Simulation summary

Compound & Case & Theory & Remark & Mass-weighted displacement ΔQ between the charge states (-1/-2) [amu^½ Å] & Largest displacement of an atom between the charge states (-1/-2) [Å] \\
\hline
4H-silicon carbide & $\mathrm{V_{Si}}$-$\mathrm{B_{Si}}$, on the hexagonal site of Si and the hexagonal site of Si, net spin 2 μB at charge -1 and 3 μB at charge -2, in a metastable form at charge -1 & hybrid DFT (HSE06) & may be a broken-symmetry spin state; the spin is unsure; the pair isn't bound at some charges & 0.65 & 0.07 \\